Calculated properties

compound & symmetry & case & method & remark & ΔE_sub [eV] \\
\hline
Pt3Al & I4/mcm & Sb substituting for Pt (site 1 of 2), 1 in 24 & HSE06 & - & 0.02 \\
15R-CSi & - & tin substitutional on silicon (Sn(Si)) (site 3 of 5), 1 out of 20 & TM & doubtful: it includes the strain energy of another functional's geometry & 3.02 \\
Al6NiRu5 & P4/mmm & manganese substitutional on ruthenium (Mn(Ru)) (site 3 of 3), 1 out of 20 & LDA & doubtful: it includes the strain energy of another functional's geometry & 1.04 \\
GaTi2 & I4/mmm & silicon substitutional on gallium (Si(Ga)), 1 out of 9 & PBEsol & - & -0.48 \\
stannite-type CdCu2SiTe4 & - & tungsten substitutional on cadmium (W(Cd)), 1 out of 4 & PBEsol & - & 3.94 \\
GePd2 & I4/mmm & zinc substitutional on germanium (Zn(Ge)), 1 out of 8 & MACE-MPA-0 (machine-learned potential) & doubtful & 0.19 \\
Mg5Y3 & Cmmm & Ca substituting for Mg (site 3 of 3), 1 in 20 & PBEsol & - & 0.73 \\
Zn4SSe3 & I-42m & Br substituting for Se (site 2 of 2), 1 in 12 & mBEEF & doubtful: it includes the strain energy of another functional's geometry & 1.79 \\
Mg3Nb6O11 & P-3m1 & Er substituting for Mg (4-fold site), 1 in 6 & MACE-MPA-0 (machine-learned potential) & - & -0.76 \\
SrGe3 & I4/mmm & Ga substituting for Ge (site 2 of 2), 1 in 24 & PET-OMAD-S (machine-learned potential) & - & -0.04 \\
BCo6Ge2 & P-62m & zinc substitutional on germanium (Zn(Ge)), 1 out of 6 & HSE06 & doubtful: it includes the strain energy of another functional's geometry & -1.00 \\
kesterite Cu2ZnSnSe4 & I-4 & Bi substituting for Sn, 1 in 4 & PBEsol & - & 0.92 \\
L12 Al3Ti & Pm-3m & magnesium substitutional on aluminum (Mg(Al)), 1 out of 24 & HSE06 & - & 0.48 \\
Ni5Si3 & P6_3/mcm & aluminum substitutional on nickel (Al(Ni)) (8-fold site), 1 out of 20 & r²SCAN-L & doubtful: it includes the strain energy of another functional's geometry & 1.22 \\
AlPd & P2_13 & iron substitutional on aluminum (Fe(Al)), 1 out of 16 & r²SCAN+rVV10 & - & 2.00 \\
AgPd6Sb & P4/mmm & cadmium substitutional on silver (Cd(Ag)), 1 out of 4 & r²SCAN+SOC & doubtful: it includes the strain energy of another functional's geometry & -0.96 \\
AgBrHgS & Pmma & phosphorus substitutional on sulfur (P(S)), 1 out of 8 & HSE06 & doubtful: it includes the strain energy of another functional's geometry & 1.69 \\
C2SiTa & Cm & phosphorus substitutional on carbon (P(C)) (site 5 of 8), 1 out of 24 & PET-OMAD-S (machine-learned potential) & - & 0.81 \\
CHf2N5Zr4 & Pmmm & oxygen substitutional on nitrogen (O(N)) (site 1 of 3), 1 out of 20 & BEEF-vdW & doubtful: it includes the strain energy of another functional's geometry & -1.55 \\
CuPtF6 & P-1 & Cr substituting for Pt, 1 in 6 & r²SCAN & - & -5.89 \\
thortveitite-type Ca2As2O7 & C2/m & P substituting for As, 1 in 6 & PBEsol & doubtful: two programs disagree under PBEsol & -3.81 \\
Hg3STe2 & C2 & iodine substitutional on tellurium (I(Te)), 1 out of 8 & mBEEF & doubtful: it includes the strain energy of another functional's geometry & 0.58 \\
Rh3V & Pm-3m & tungsten substitutional on vanadium (W(V)), 1 out of 8 & HSE06 & - & 0.58 \\
Pd7Si2Sr3 & C2/m & gallium substitutional on silicon (Ga(Si)), 1 out of 6 & HSE06 & doubtful: it includes the strain energy of another functional's geometry & 0.17 \\
KNaO6Ru2 & C2/c & cesium substitutional on potassium (Cs(K)), 1 out of 4 & r²SCAN & not the ground state; doubtful: two programs disagree under PBEsol & 0.28 \\
HK3Te & Pm-3m & bismuth substitutional on tellurium (Bi(Te)), 1 out of 8 & LDA & doubtful: it includes the strain energy of another functional's geometry & 2.62 \\
MgPt2 & I4_1/amd & aluminum substitutional on magnesium (Al(Mg)), 1 out of 8 & r²SCAN+rVV10 & - & -0.53 \\
Ga2AsSb & Pmn21 & Sn substituting for Ga (next to 1 As and 3 Sb), 1 in 16 & r²SCAN-L & doubtful: it includes the strain energy of another functional's geometry & 1.24 \\
Al5Co2Ni2Ru & Cm & rhodium substitutional on cobalt (Rh(Co)) (14-fold site), 1 out of 6 & HSE06 & doubtful & -1.56 \\
Co3Si2Zr & P6/mmm & germanium substitutional on silicon (Ge(Si)), 1 out of 12 & HSE06 & - & 0.97 \\
V2MoFe & P4/mmm & Cu substituting for Fe, 1 in 8 & PBEsol & - & 0.83 \\
Co3Fe2Ni3 & P-4m2 & copper substitutional on iron (Cu(Fe)) (next to 8 Co and 4 Ni), 1 out of 8 & PET-OMat-S (machine-learned potential) & - & 0.63 \\